amorphous indium gallium zinc oxide with an atomic ratio of In:Ga:Zn = 4:1:1, In atom (neighbours O at 2.11, 2.14, 2.17, 2.26, 2.28 and 2.61 Å; nearest metal In at 3.22 Å; 4.19 Å from the defect) at an O vacancy (charge +1; the missing O was bonded to 4 In; nearest metals In at 2.2 Å, In at 2.2 Å, In at 2.3 Å, In at 2.7 Å and In at 3.8 Å); LAK on r2SCAN geometries (remark: not checked against measurements; a learned potential made the glass; it may ionize in a larger cell; the isotropic part lacks core polarization; this form is never the stable one in HSE06); isotropic part of the ¹¹⁵In hyperfine tensor 160 MHz; ¹¹⁵In A-tensor principal value (smallest by absolute value) 158 MHz; intermediate-magnitude principal value of the ¹¹⁵In hyperfine tensor 158 MHz; largest-magnitude principal value of the ¹¹⁵In hyperfine tensor 163 MHz
the gas-phase reaction Zn(C2H5)F → ZnHF + C2H4; PBE0-D3(BJ); imaginary frequency of the transition state (magnitude) 847 1/cm; C–H distance in the transition state, breaking bond 1.676 Å; Zn–C distance in the transition state, breaking bond 2.056 Å; transition-state Zn–H distance for the bond being formed 1.664 Å
amorphous SiO2 with 4.1 OH per nm², band of the antisymmetric deformation of CH3 bonded to N (the higher in wavenumber of 2 such; 2 modes per cell) at the reacting site after the step O-H* + O-Hf(NEtMe)3* → (O)2Hf(NEtMe)2* + HNEtMe (earlier: Hf(NEtMe)4 binds at O-H and loses NEtMe as HNEtMe), 1.5 nm² cell; PBEsol (remark: such values missed their lab check in r2SCAN+rVV10; one small patch, and a learned potential made the glass; the product may have lower forms); harmonic vibrational frequency (intensity-weighted average) 1439 1/cm
Si0.5Ge0.5(100)-(2×1), with one Cl on each dimer atom versus amorphous SiO2 with 4.1 OH per nm², initial uptake of Si2H6 with no inhibitor, under 10 Pa of precursor; transition-state theory on optB88-vdW//r2SCAN+rVV10 (no better than guessing on published processes) (remark: r2SCAN+rVV10 missed its lab check on sticking probabilities; first steps on ideal surfaces, not a film's selectivity; one patch of a glass that a learned potential made; the limits are for a further step that takes 1 s or no time; the slab has a lower form; this approach missed its lab check on selectivity; uptake on Cl-terminated SiGe may be too low); lower limit of the log10 uptake rate ratio (Cl-terminated SiGe to SiO2) at 400 °C -3.7; lower limit of the log10 uptake rate ratio (Cl-terminated SiGe to SiO2) at 500 °C -3.0; lower limit of the log10 uptake rate ratio (Cl-terminated SiGe to SiO2) at 600 °C -2.6; upper limit of log10(uptake rate on Cl-terminated SiGe / uptake rate on SiO2) at 400 °C -1.0; upper limit of log10(uptake rate on Cl-terminated SiGe / uptake rate on SiO2) at 500 °C -0.8; upper limit of log10(uptake rate on Cl-terminated SiGe / uptake rate on SiO2) at 600 °C -0.5